compound & space group & system & expt. & theory & remark & result \\
\hline
Cs3Bi3SeS5 & Cm & - & - & DFT-PBEsol & doubtful & average ε$_∞$ 8.127; n$_∞$ (orientational average) 2.851 \\
tetragonal CdLaAsO & P4/nmm & - & - & DFT-PBEsol & doubtful & average ε$_∞$ 10.71; n$_∞$ (orientational average) 3.272 \\
monoclinic ordered In$_{0.5}$Al$_{0.25}$Ga$_{0.25}$S$_{0.5}$Te$_{0.5}$ & Pm & - & - & DFT-PBEsol & - & average ε$_∞$ 14.49; n$_∞$ (orientational average) 3.806 \\
monoclinic ordered Ga$_{0.5}$In$_{0.5}$P & C2/m & - & - & DFT-r2SCAN & doubtful & average ε$_∞$ 11.35; n$_∞$ (orientational average) 3.369 \\
cubic TiBaO$_3$ & Pm$\bar{3}$m & - & refractive index = 2.4 (cubic perovskite, single crystal, paraelectric phase); TiBaO3 (P4mm): electronic permittivity = 5.4, size of the birefringence = 0.064 (single crystal, at 600 nm) & DFT-PBEsol & - & average ε$_∞$ 6.727; n$_∞$ (orientational average) 2.594; birefringence Δn (n$_e$ − n$_o$) 0.000 \\
cubic SrO & F$\bar{4}$3m & at the lattice parameters of BaO & unstrained SrO (Fm-3m): electronic permittivity = 3.3 (square of refractive index), refractive index = 1.87 (average index) & DFT-PBEsol & - & average ε$_∞$ 3.378; n$_∞$ (orientational average) 1.838; birefringence Δn (n$_e$ − n$_o$) 0.000 \\
HgGa4P4S & R3m & - & - & DFT-PBEsol & doubtful & average ε$_∞$ 10.57; directionally averaged lattice thermal conductivity κ$_L$ at 300 K 9.038 W/m·K; 300 K lattice thermal conductivity (LTC) transverse to the c axis 12.31 W/m·K; κ$_{ph}$ ∥ c at 300 K 2.494 W/m·K; mean phonon thermal conductivity κ$_{ph}$ at 300 K, excluding phonon-isotope scattering 9.480 W/m·K; n$_∞$ (orientational average) 3.251 \\
tetragonal Na$_2$Mg$_2$SbBi & P4mm & - & - & DFT-PBEsol & doubtful & average ε$_∞$ 11.65; directionally averaged lattice thermal conductivity κ$_L$ at 300 K 1.959 W/m·K; 300 K lattice thermal conductivity (LTC) transverse to the c axis 2.328 W/m·K; κ$_{ph}$ ∥ c at 300 K 1.221 W/m·K; mean phonon thermal conductivity κ$_{ph}$ at 300 K, excluding phonon-isotope scattering 1.999 W/m·K; n$_∞$ (orientational average) 3.413 \\
tetragonal MgS & P4$_2$/mnm & - & MgS (Fm-3m): refractive index = 2.268 (at 589 nm, 298 K); MgS (rock-salt, Fm-3m): electronic permittivity = 5.11 & DFT-PBEsol & - & average ε$_∞$ 3.970; n$_∞$ (orientational average) 1.993; birefringence Δn (n$_e$ − n$_o$) -0.004 \\
Na2Mg2PSb & P4mm & - & - & BLYP & doubtful & average ε$_∞$ 8.063; n$_∞$ (orientational average) 2.840 \\
rhombohedral GaTlF$_6$ & R$\bar{3}$ & - & - & EV93 & - & average ε$_∞$ 2.568; n$_∞$ (orientational average) 1.603; birefringence Δn (n$_e$ − n$_o$) 0.025 \\
rhombohedral PbSrTl$_2$Br$_6$ & R3 & - & - & DFT-PBEsol & - & average ε$_∞$ 4.054; n$_∞$ (orientational average) 2.014; birefringence Δn (n$_e$ − n$_o$) -0.039 \\